DFT results

Within r2SCAN+rVV10, Ti(NMe2)4 adsorbed on fluorinated anatase TiO2(101), with 5.2 terminal F and 5.2 bridging F per nm² (coverage 0.86 × 10¹⁴ cm⁻², molecular state) (remark: the gap nearly closes, so it's sensitive to the cell and method) is found to have an adsorbate charge state from Bader charge analysis (net charge, electron gain negative) of 0.96 e, an adsorption-induced vacuum level shift of -2.62 eV and an adsorbate spin magnetic moment from Hirshfeld partitioning (absolute value) of 0.97 μB.

Within rev-vdW-DF2, OOH adsorbed on the Mo(110) surface precovered with 10.7 × 10^14 O atoms/cm² (1.12 nm² of surface per periodic cell) (remark: a bond is so stretched that an adsorbate may be little more than its pieces; a pose with a barely broken bond is lower; includes a transfer of charge that depends on the cell, and is probably overstated; an adsorbed state may be short-lived; the layer has a lower arrangement that the search missed) is found to have a sum of net atomic Bader charges over the adsorbate of -0.75 e, an adsorption-induced work function change of 0.20 eV and a highest adsorbate normal-mode frequency (harmonic approximation) of 3534 cm⁻¹.

Within rev-vdW-DF2, Hf(cyclo[C(CH2)CHCHCHCH])(CH3O)(MeCp)(CH3) adsorbed on Hf/N-terminated HfN(100) (remark: an adsorbate's ring lies on the surface, and has nearly left its metal) is found to have a sum of net atomic Bader charges over the adsorbate of -1.46 e, an adsorption-induced work function shift Δφ for a surface area of 1.54 nm² per adsorbate of -0.05 eV and a highest adsorbate normal-mode frequency (harmonic approximation) of 3158 cm⁻¹.

Within rev-vdW-DF2, adsorbed Al(acac)(CH3) on the aluminum-terminated (100) face of NiAl (acac: acetylacetonate) is found to have a sum of net atomic Bader charges over the adsorbate of -2.37 e, an adsorption-induced work function shift Δφ for a surface area of 1.0 nm² per adsorbate of -0.28 eV and a highest adsorbate normal-mode frequency (harmonic approximation) of 3030 cm⁻¹.

Within rev-vdW-DF2, RhO(hexafluoroacetylacetonate) adsorbed on Rh(100) (hfac: hexafluoroacetylacetonate) is found to have a sum of net atomic Bader charges over the adsorbate of -1.35 e, an adsorption-induced work function shift Δφ for a surface area of 1.82 nm² per adsorbate of 0.11 eV and a highest adsorbate normal-mode frequency (harmonic approximation) of 3083 cm⁻¹.

Within rev-vdW-DF2, CHCCCO on Ir(100) is found to have a sum of net atomic Bader charges over the adsorbate of -0.59 e, an adsorption-induced work function shift Δφ for a surface area of 1.19 nm² per adsorbate of -0.01 eV and a highest adsorbate normal-mode frequency (harmonic approximation) of 3024 cm⁻¹.

PH3* on bixbyite Y2O3(111) fluorinated to 9.3 F per nm² (coverage 0.52 × 10¹⁴ cm⁻², molecular state) was studied in r2SCAN+rVV10 (remark: one of several forms of this termination), where its adsorbate charge state from Bader charge analysis (net charge, electron gain negative) equals 0.07 e and its adsorption-induced vacuum level shift equals -0.32 eV.

Within rev-vdW-DF2, H atom on Ru(0001) precovered with 1.9 N,N′-dimethylacetamidinate (Me-amd) groups per nm² (1.59 nm² cell, Me-amd: N,N'-dimethylacetamidinate) is found to have a sum of net atomic Bader charges over the adsorbate of -0.28 e, an adsorption-induced work function change of 0.18 eV and a highest adsorbate normal-mode frequency (harmonic approximation) of 1080 cm⁻¹.

Within rev-vdW-DF2, Al(MeCp)I adsorbed on Al-terminated D023-ZrAl3(110) (remark: some starts fell apart, so it may be short-lived) is found to have a sum of net atomic Bader charges over the adsorbate of -0.74 e, an adsorption-induced work function shift Δφ for a surface area of 1.47 nm² per adsorbate of -0.25 eV and a highest adsorbate normal-mode frequency (harmonic approximation) of 3129 cm⁻¹.

Within r2SCAN+rVV10, SiMe3(NHSiMe3) adsorbed on amorphous HfO2 with 6.7 F per nm² (coverage 0.84 × 10¹⁴ cm⁻², molecular state) (remark: one small patch, and a learned potential made the glass; the surface is metastable, as it has a lower form) is found to have an adsorbate charge state from Bader charge analysis (net charge, electron gain negative) of 0.15 e and an adsorption-induced vacuum level shift of -0.88 eV.

Within rev-vdW-DF2, SiHCl2 adsorbed on Si-terminated NiSi2(111) precovered with 7.8 CO per nm² (1.15 nm² cell) (remark: an adsorbed state may be short-lived; the layer has a lower arrangement that the search missed; the layer is metastable) is found to have a sum of net atomic Bader charges over the adsorbate of -0.14 e, an adsorption-induced work function change of -0.14 eV and a highest adsorbate normal-mode frequency (harmonic approximation) of 2153 cm⁻¹.

adsorbed CCHCHC on Al-terminated Ni2Al3(10-11) was studied in rev-vdW-DF2, where its sum of net atomic Bader charges over the adsorbate equals -4.21 e, its adsorption-induced work function shift Δφ for a surface area of 1.21 nm² per adsorbate equals -0.10 eV and its highest adsorbate normal-mode frequency (harmonic approximation) equals 3022 cm⁻¹.

Within rev-vdW-DF2, SiBrCH3/ZrSi2(021) (c < a < b setting, Si-terminated) is found to have a sum of net atomic Bader charges over the adsorbate of -0.09 e, an adsorption-induced work function shift Δφ for a surface area of 0.92 nm² per adsorbate of -0.28 eV and a highest adsorbate normal-mode frequency (harmonic approximation) of 3032 cm⁻¹.

Within r2SCAN+rVV10, acetic acid adsorbed on bare GaP(110) (coverage 0.80 per nm², intact) is found to have an adsorbate charge state from Bader charge analysis (net charge, electron gain negative) of -0.02 e and an adsorption-induced vacuum level shift of -0.66 eV.

AlH3Cl adsorbed on Al/Cu-terminated η2-CuAl(001) (axes b < c < a) was studied in rev-vdW-DF2, where its sum of net atomic Bader charges over the adsorbate equals -1.18 e, its adsorption-induced work function shift Δφ for a surface area of 1.23 nm² per adsorbate equals 0.77 eV and its highest adsorbate normal-mode frequency (harmonic approximation) equals 1564 cm⁻¹.

ZrCp(NMe2)3 adsorbed on bare β-Si3N4(0001) (coverage 0.67 × 10¹⁴ cm⁻², molecular state) was studied in r2SCAN+rVV10 (remark: partly dissociated, with a bond stretched by over 18%; the surface is metastable, as it has a lower form), where its adsorbate charge state from Bader charge analysis (net charge, electron gain negative) equals -0.37 e and its adsorption-induced vacuum level shift equals -0.64 eV.

Within r2SCAN+rVV10, PH3 adsorbed on Ge(111)-(1×1)-H with monolayer H termination of the top Ge atoms (coverage 0.80 × 10¹⁴ cm⁻², molecular state) is found to have an adsorbate charge state from Bader charge analysis (net charge, electron gain negative) of 0.00 e and an adsorption-induced vacuum level shift of -0.11 eV.

Si3H8(ads) on TiSi2(111) (C54 phase, Si-terminated, precovered with C6H6 at 1.7 × 10¹⁴ cm⁻²) (1.82 nm² of surface per periodic cell) was studied in rev-vdW-DF2 (remark: a pose with a barely broken bond is lower; an adsorbed state may be short-lived; it may split as it lands), where its sum of net atomic Bader charges over the adsorbate equals -0.09 e, its adsorption-induced work function change equals -0.03 eV and its highest adsorbate normal-mode frequency (harmonic approximation) equals 2150 cm⁻¹.

Within r2SCAN+rVV10, O3 adsorbed on α-cristobalite SiO2(101) with 4.9 Cl per nm² (coverage 0.61 per nm², intact) (remark: at best metastable, as a reacted form is lower in r2SCAN+rVV10) is found to have an adsorbate charge state from Bader charge analysis (net charge, electron gain negative) of -0.03 e and an adsorption-induced vacuum level shift of -0.09 eV.

Within r2SCAN+rVV10, PH3 on GaN(0001) where there are three F to every four outermost Ga atoms (coverage 0.95 × 10¹⁴ cm⁻², molecular state) (remark: the slab has an unscreened polarization field; a bond of the surface opens) is found to have an adsorbate charge state from Bader charge analysis (net charge, electron gain negative) of 0.40 e and an adsorption-induced vacuum level shift of -0.29 eV.

SiH2I adsorbed on Ru/Si-terminated CsCl-type RuSi(110) precovered with 3.1 PF3 per nm² (0.97 nm² cell) was studied in rev-vdW-DF2, where its sum of net atomic Bader charges over the adsorbate equals 0.17 e, its adsorption-induced work function change equals -0.18 eV and its highest adsorbate normal-mode frequency (harmonic approximation) equals 2128 cm⁻¹.

Within rev-vdW-DF2, SiH2CH3 adsorbed on the Si-terminated Mo3Si(110) surface pre-covered by 17.7 Mo nm⁻² (1.35 nm² of surface per periodic cell) (remark: an adsorbed state may be short-lived) is found to have a sum of net atomic Bader charges over the adsorbate of -0.38 e, an adsorption-induced work function change of 0.11 eV and a highest adsorbate normal-mode frequency (harmonic approximation) of 3010 cm⁻¹.

CH3 adsorbed on aluminum-terminated RuAl(100) after deposition of 14.9 at./nm² of aluminum (1.07 nm² of surface per periodic cell) was studied in rev-vdW-DF2 (remark: the layer is metastable), where its sum of net atomic Bader charges over the adsorbate equals -0.69 e, its adsorption-induced work function change equals 0.02 eV and its highest adsorbate normal-mode frequency (harmonic approximation) equals 3014 cm⁻¹.

Within rev-vdW-DF2, Co(Me-amd)2 adsorbed on Co/Si-terminated CoSi(100) precovered with 10.2 H per nm² (1.56 nm² cell, Me-amd: N,N'-dimethylacetamidinate) is found to have a sum of net atomic Bader charges over the adsorbate of -0.93 e, an adsorption-induced work function change of -1.56 eV and a highest adsorbate normal-mode frequency (harmonic approximation) of 3076 cm⁻¹.